formula  space group  method  result
alpha-Ga4GeO8  -  r2SCAN+rVV10 for the defects, against the other code's G0W0 band edges  p-type limit of EF − EV(G0W0) 2.73 eV
tetragonal Mg2TiO4  -  r2SCAN for the defects, against the other code's G0W0 band edges  p-type limit of EF − EV(G0W0) 2.71 eV; n-type dopability limit EC − EF (EC from one-shot GW) 0.47 eV
Zn2Si2AsP3  C2  r2SCAN for the defects, against the other code's G0W0 band edges  p-type limit of EF − EV(G0W0) 0.25 eV; n-type dopability limit EC − EF (EC from one-shot GW) -0.07 eV
Sr3CaO4  Pm-3m, cubic  r2SCAN for the defects, against the other code's G0W0 band edges  p-type limit of EF − EV(G0W0) 0.86 eV; n-type dopability limit EC − EF (EC from one-shot GW) 0.91 eV
ilmenite NaSbO3  R-3, rhombohedral  r2SCAN for the defects, against the other code's G0W0 band edges  p-type limit of EF − EV(G0W0) 2.46 eV; n-type dopability limit EC − EF (EC from one-shot GW) -0.56 eV
Zn2Ti3O8  P63mc  r2SCAN for the defects, against the other code's G0W0 band edges  p-type limit of EF − EV(G0W0) 2.47 eV; n-type dopability limit EC − EF (EC from one-shot GW) 0.43 eV
Lu2O2(O2)  C2/m  r2SCAN for the defects, against the other code's G0W0 band edges  p-type limit of EF − EV(G0W0) 0.39 eV; n-type dopability limit EC − EF (EC from one-shot GW) 3.23 eV
rhombohedral perovskite LaAlO3  -  r2SCAN for the defects, against the other code's G0W0 band edges  p-type limit of EF − EV(G0W0) 1.32 eV; n-type dopability limit EC − EF (EC from one-shot GW) 0.44 eV
orthorhombic CaZrO3  Pnma, orthorhombic  r2SCAN for the defects, against the other code's G0W0 band edges  p-type limit of EF − EV(G0W0) 2.18 eV; n-type dopability limit EC − EF (EC from one-shot GW) 0.43 eV
thorium brannerite (ThTi2O6)  -  r2SCAN for the defects, against the other code's G0W0 band edges  p-type limit of EF − EV(G0W0) 2.00 eV; n-type dopability limit EC − EF (EC from one-shot GW) -0.07 eV
K4Zr5O12  P-3m1, trigonal  r2SCAN for the defects, against the other code's G0W0 band edges  p-type limit of EF − EV(G0W0) 1.25 eV; n-type dopability limit EC − EF (EC from one-shot GW) -0.09 eV
Sc2O2(SeO3)  P21/c, monoclinic  r2SCAN for the defects, against the other code's G0W0 band edges  p-type limit of EF − EV(G0W0) 1.95 eV; n-type dopability limit EC − EF (EC from one-shot GW) 2.42 eV
CrVO4-type InPO4  Cmcm  r2SCAN+rVV10 for the defects, against the other code's G0W0 band edges  p-type limit of EF − EV(G0W0) 1.59 eV; n-type dopability limit EC − EF (EC from one-shot GW) -0.30 eV
KAgCO3  Ibca, orthorhombic  r2SCAN for the defects, against the other code's G0W0 band edges  p-type limit of EF − EV(G0W0) 0.04 eV; n-type dopability limit EC − EF (EC from one-shot GW) 1.66 eV
wolframite-type ZnWO4  -  r2SCAN for the defects, against the other code's G0W0 band edges  p-type limit of EF − EV(G0W0) 1.78 eV; n-type dopability limit EC − EF (EC from one-shot GW) 0.00 eV
YInO3  P63cm  r2SCAN for the defects, against the other code's G0W0 band edges  p-type limit of EF − EV(G0W0) 1.38 eV; n-type dopability limit EC − EF (EC from one-shot GW) -0.88 eV